We ran PBEsol on Cl substituting for O in Ba2OsBiO6 (R-3) (1 in 18) (remark: not the ground state) and found that its ΔE_sub is 1.93 eV.
We ran r²SCAN on P substituting for Si (site 2 of 2) in Ge4Si (Cm) (1 in 6) and found that its a is 13.17 Å, its cell parameter along the b axis is 4.008 Å, its lattice constant c is 9.713 Å, its doped-site bond distance d_avg, averaged over the 4 nearest neighbours is 2.422 Å and its relative variation of the volume per atom is 0.379 %.
We ran PBEsol on Ti2FePt (P4/mmm) and found that its lowest Γ-point phonon frequency excluding acoustic modes (imaginary reported as negative) is 92.25 cm-1.
We ran SCAN on the (010) surface plane of Mg6SSe5 (C2/m) (t_film = 11.5 Å) (remark: doubtful: it includes the strain energy of another functional's geometry) and found that its surface energy γ is 0.78 J m⁻².
When a thin (10-10)-oriented layer of Ti3Ni3GeSi2 (ca. 10 Å thick, in the ordered crystal's own setting) is calculated with PBEsol, the average DOS within approximately ±0.2 eV of the Fermi level is 0.764 states/eV per atom.
When Br substituting for Se (BrSe) in a sheet of SnZnSSe (25% Br doping) is calculated with r2SCAN+rVV10 (remark: doubtful), the E_vac − E_CBM is 4.86 eV.
When the (001) surface of PaCl4 (I41/amd) (9.4 Å film) is calculated with HSE06, the E_vac − E_CBM is 3.98 eV.
We ran HSE06 on Sb substituting for Hg (SbHg) (site 1 of 2) in AgHg2InS4 (Cm) (substitution level 1/8) and found that its theoretical max. energy gap near E_F is 0.860 eV and its theoretical electronic gap between occupied and empty levels is 0.000 eV.
When the (100) surface plane of TiV2N (P4/nmm) (t_film = 7.5 Å) is calculated with r²SCAN, the average DOS within approximately ±0.2 eV of the Fermi level is 0.916 states/eV per atom.
We ran HSE06 on a neutral missing Ti atom (VTi) in titanium monosilicide (Cmmm) (32-atom cell, Ti-rich growth conditions) (remark: doubtful: it includes the strain energy of another functional's geometry) and found that its E_f is 1.73 eV.
We ran r²SCAN on a neutral missing Al atom (VAl) (site 2 of 6) in Al6BP7 (R3m) (42-atom supercell) and found that its average displacement of first-nearest-neighbor atoms away from the defect site is -0.162 Å and its maximum change in position of a host atom is 0.240 Å.
We ran r²SCAN on Cd3Se2S (F222) and found that its V/N is 27.7 Å^3/atom.
We ran HSE06+D3(BJ) on KOsOCl4 (P-1) and found that its net spin moment is 0.14 μ_B/atom.
We ran SCAN+rVV10 on Pb substituting for In (PbIn) (5-fold site) in SrMgIn3 (I-4m2) (substitution level 1/15) (remark: doubtful: it includes the strain energy of another functional's geometry) and found that its ΔE_sub is 0.24 eV.
When In substituting for Au (InAu) in L12 AuCu3 (Pm-3m) (substitution level 1/8) is calculated with PBEsol, the average DOS within approximately ±0.4 eV of the Fermi level is 0.311 states/eV per atom.
We ran r2SCAN+D3(BJ) on the (001) surface plane of Sr5Se4Te (I4/m) (t_film = 9.4 Å) and found that its E_vac − E_CBM is 2.05 eV.
When Te substituting for S (site 2 of 4) in VSn2NbS8 (P2/m) (1 in 16) is calculated with LDA, the average DOS within approximately ±0.4 eV of the Fermi level is 0.375 states/eV per atom, the degree of spin polarisation around E_F is 43.06 %, the cell spin magnetic moment is 3.516 Bohr magnetons and the largest local spin magnetic moment μ_spin is 1.341 Bohr magnetons.
We ran HSE06 on Sb substituting for Pb (SbPb) in Cs2PbCrCl6 (I4/m) (substitution level 1/4) (remark: doubtful: it includes the strain energy of another functional's geometry) and found that its ΔE_sub is 2.54 eV.
When the (10-11) surface plane of LaV6Sn6 (P6/mmm) (t_film = 8.4 Å) is calculated with PBEsol, the surface energy γ is 1.50 J m⁻².
We ran r2SCAN+D4 on GaTeSiAs (P3m1) (remark: doubtful) and found that its electron effective mass m* is 0.12 m0.
When the (110) surface plane of TaRh2Ga (P4/mmm) (t_film = 8.1 Å) is calculated with HSE06, the average DOS within approximately ±0.2 eV of the Fermi level is 0.539 states/eV per atom.
We ran revTPSS on As substituting for Cr (AsCr) in trichromium silicide (Pm-3n) (substitution level 1/24) and found that its average DOS within approximately ±0.4 eV of the Fermi level is 0.726 states/eV per atom.
We ran HSE12s on the (0001) surface plane of La2Pd6B (P-3m1) (t_film = 10.6 Å) and found that its theoretical bandgap is 0.00 eV.
When Sn3S4Se2 (C2/m) is calculated with SevenNet-l3i5+D3(BJ) (machine-learned potential), the E_form is -0.48 eV/atom.
We ran PBEsol on Hf substituting for Zr (HfZr) (6-fold site) in Zr10FeSb5 (C2) (substitution level 1/20) and found that its ΔE_sub is 0.28 eV.
We ran r²SCAN on neutral antisite Zn on the Au sublattice (ZnAu) (15-fold site) in CaAu6Zn6 (P6/mmm) (39-atom supercell) and found that its average DOS within approximately ±0.4 eV of the Fermi level is 0.307 states/eV per atom.
When NbNi6In (P4/mmm) is calculated with r²SCAN, the V/N is 12.3 Å^3/atom.
When Ca2Ru2O7 (I41/amd) is calculated with AM05, the average DOS within approximately ±0.4 eV of the Fermi level is 0.678 states/eV per atom.
We ran HSE06 on Rh2Pt4In5Sn3 (Pm) and found that its theoretical bandgap is 0.00 eV.
We ran r²SCAN on the (010) surface of CdSnAsSb (Cc) (17.9 Å film) and found that its surface energy γ is 0.49 J m⁻².
We ran SevenNet-0 (machine-learned potential) on neutral antisite In on the Sb sublattice (InSb) (next to 4 In) in In3Ga3As2Sb4 (Cm) (vs. pure elements, 36 atoms/cell) and found that its E_f is 0.80 eV.
We ran rVV10 on a neutral missing S atom (VS) (site 3 of 4) in Ta2NbWS8 (P-6m2) (36-atom supercell) and found that its average DOS within approximately ±0.4 eV of the Fermi level is 0.485 states/eV per atom.